DFT results

Cs3IBr2 (P-6m2) | LDA | C13 13.20 GPa | C33 29.63 GPa | C44 11.38 GPa | Poisson's ratio (Hill) 0.357 | longitudinal sound velocity v_l (polycrystalline) 2.326 km/s | S-wave velocity of the polycrystalline material 1.097 km/s
Tl3I2Br (P-6m2) | GGA-PBE | C13 11.92 GPa | C33 25.98 GPa | C44 8.33 GPa
Bi2Pd (I4/mmm) | PBE+D3(BJ) | C13 54.29 GPa | C33 83.38 GPa | C44 22.93 GPa | Poisson's ratio (Hill) 0.356 | longitudinal sound velocity v_l (polycrystalline) 2.891 km/s | S-wave velocity of the polycrystalline material 1.366 km/s
MgZnSe2 (P3m1) | GGA-PBE | C13 31.92 GPa | C33 89.95 GPa | C44 16.49 GPa | Poisson's ratio (Hill) 0.327 | longitudinal sound velocity v_l (polycrystalline) 4.329 km/s | S-wave velocity of the polycrystalline material 2.197 km/s